With HSE06 hybrid DFT, we obtain for H interstitial in an amorphous In-Hf mixed oxide (In:Hf = 5:1 by moles of metal) (155-atom sample no. 1) (remark: a learned potential made the glass; not checked against measurements; the RPA puts such levels lower in energy) a transition level below conduction band (+1/-1, between each charge's most stable site, counting only the hydride at -1) of -1.07 eV and a transition level below conduction band (+1/-1, between each charge's most stable site) of -0.67 eV. With r2SCAN ΔSCF on r2SCAN+rVV10 geometries, we obtain for an N atom (bonded to 2 C and Zr, and to Ti of the surface; one of 3 alike) of intact adsorbed ZrCp(NMe2)3 on TiSi2(001) (Strukturbericht C54, clean surface) (coverage 0.64 per nm²) (remark: its lab check passed, but had no case like this; the thin slab distorts; the surface is metastable, as it has a lower form; at best metastable, as a reacted form is lower) a core-level N 1s binding energy (from the Fermi level, calibrated to one measured line) of 398.81 eV. With LAK on r2SCAN geometries, we obtain for an O atom (neighbours Ga at 1.89 Å (which has 3 O), In at 2.06 Å (4 O), In at 2.21 Å (6 O); 2.41 Å from the defect) at an O vacancy holding one H (charge 0; as H on metal; the missing O was bonded to 2 In and 1 Ga; nearest metals Ga at 1.9 Å, In at 2.3 Å, Zn at 2.7 Å, In at 2.7 Å and In at 3.6 Å) in a-InGaZnO4 cooled at a rate of 270 × 10¹² K/s (remark: not checked against measurements; a learned potential made the glass; it may ionize in a larger cell; this form is never the stable one in HSE06) an isotropic ¹⁷O hyperfine coupling of -79.0 MHz, a principal ¹⁷O hyperfine value (smallest in size) of -67.0 MHz, a principal ¹⁷O hyperfine value (middle in size) of -68.0 MHz and a principal ¹⁷O hyperfine value (largest in size) of -101 MHz. With ωB97X-D3(BJ), we obtain for the abstraction Ta(CH3)3Cl2(g) + GeH3(g) → Ta(CH3)3Cl(g) + GeH3Cl(g) a Ta-Cl distance (reacting bond in the first reactant) of 2.33 Å, a Ta-Cl Mayer bond order (reacting bond in the first reactant) of 1.11 and a Hirshfeld charge on the Ta in the first reactant of 0.68 e. Calculations on the reaction O-Ni(dmamp)* + H2O → O-Ni(OH)* + Hdmamp (co-reactant's ligand exchange; following O-H* + Ni(dmamp)2 → O-Ni(dmamp)* + Hdmamp; the grafted Ni is bonded to one O and one OH of the surface; dmamp = 1-dimethylamino-2-methyl-2-propoxo) on α-cristobalite SiO2(101) with 4.9 single silanols per nm² (1.63 nm² cell) with transition-state theory on ωB97M-V//r2SCAN+rVV10 (remark: r2SCAN+rVV10 missed its lab check on barriers; a lower path may exist; a spin crossing wasn't calculated; the products lie above the transition state; the reference surface isn't in its lowest form; the reference surface relaxed to a lower form) yield a log10 of the rate constant of crossing the barrier in s⁻¹ (from the adsorbed state, 100 °C) of 7.3, a log10 of the rate constant of crossing the barrier in s⁻¹ (from the adsorbed state, 200 °C) of 8.5, a log10 of the rate constant of crossing the barrier in s⁻¹ (from the adsorbed state, 300 °C) of 9.3 and a log10 of the rate constant of crossing the barrier in s⁻¹ (from the adsorbed state, 400 °C) of 9.8. Calculations on one impact of a neutral 50 eV Xe atom on (100)-oriented Si slab with a 2×1 reconstruction and every dimer atom singly terminated by Cl (incident along the normal, aimed at a point 0.1 Å from the highest Si atom, on a line that passes 0.75 Å from Cl 1.9 Å above the top and 0.10 Å from Si at the top, slab at 0 K) with RPBE on r2SCAN geometries (remark: not checked against measurements; a longer run might end differently; not converged with the k-mesh; one trajectory, not a mean) yield a lasting energy change (of the relaxed slab and whatever left it, at rest, over the untouched slab and the free projectile) of 7.60 eV. With DD-r2SCAN, we obtain for a fluorine atom occupying an oxygen lattice site (F_O) in m-ZrO2 (on the O site with 3 Zr neighbours at a mean 2.09 Å, net spin 0 μB at charge +1 and 1 μB at charge 0) a transition level above valence band (+1/0) of 5.53 eV and a transition level below conduction band (+1/0) of 0.48 eV. With dielectric-dependent r2SCAN hybrid on r2SCAN geometries, we obtain for V substituting for Si at the C core of the Lomer edge dislocation in SiC [F-43m, No. 216] (Burgers vector 1/2⟨110⟩, line along ⟨110⟩, glide plane (001), core structure: 5/7 ring, one defect per 12.3 Å of line) (remark: the same calculation in r2SCAN missed its lab check in Si; may be much too strong, as the cell's other dislocations add to the shear; the crystal between the cell's cores is strongly sheared) a binding energy to the dislocation (positive if they attract, Fermi level at mid-gap, charge 0 at the core and +1 in the bulk) of 1.03 eV. Calculations on polar orthorhombic (Pca21) Hf0.5Zr0.5O2 with Be on 3.12% of the cation sites and compensating vacancies on 1.56% of the O sites (clamped to the polar phase's (001) plane at +2% biaxial strain, in its own lowest orientation, one quasi-random Zr16Hf15BeO63 cell) with r2SCAN+rVV10 (remark: not checked against measurements) yield an energy relative to the polar Pca21 film of -16.0 meV per formula unit. Calculations on a manganese–germanium defect pair (Mn_Ga–Ge_Ga) in wurtzite GaN (charge 0, spin 5/2, about C1 symmetry, nucleus: Ga with 4 N at 1.91 to 1.96 Å, 3.18 Å from the atom with the most spin, the lower in isotropic coupling's size of 2 such) with DD-PBE0 on HSE06 geometries (remark: the isotropic part lacks core polarization) yield an isotropic ⁶⁹Ga hyperfine coupling a of 9.11 MHz and an axial ⁶⁹Ga hyperfine coupling b (A∥ = a + 2b) of 0.64 MHz. With r2SCAN meta-GGA, we obtain for N on O's site next to Si on Y's site in cubic Y2O3 [Ia-3] (charge +2, C1 symmetry, local vibrational mode: the 2nd highest of 5) (remark: its lab check passed, but had no case like this) an isotope shift of the harmonic wavenumber (³⁰Si in place of ²⁸Si at the defect's Si) of -11.0 cm-1, an isotope shift of the harmonic wavenumber (¹⁵N in place of ¹⁴N at the defect's N) of -1.4 cm-1 and an isotope shift of the harmonic wavenumber (¹⁸O in place of ¹⁶O at an O 1.67 Å from the defect's Si) of -15.0 cm-1. With r2SCAN ΔSCF, we obtain for an O atom (neighbours Zn at 1.96 Å (which has 4 O), Zn at 1.96 Å (4 O), Zn at 1.98 Å (4 O), In at 2.14 Å (6 O); 2.92 Å from the defect) at an O vacancy holding one H (charge -1; as H on metal; the missing O was bonded to 2 In and 2 Zn; nearest metals Zn at 1.7 Å, Zn at 1.9 Å, In at 2.4 Å, Zn at 2.5 Å and Ga at 3.2 Å) in amorphous In-Ga-Zn-O (In:Ga:Zn = 3:1:1) (remark: not checked against measurements; a learned potential made the glass; it may ionize in a larger cell; metals trap two of the electrons, and in HSE06 such forms are almost never as stable as charge +1; includes a lasting rearrangement of the glass; without the cell's charged background, about 0.2 eV higher per unit of positive charge) a core-level O 1s binding-energy shift (relative to its element's mean in the defect-free film) of 0.43 eV.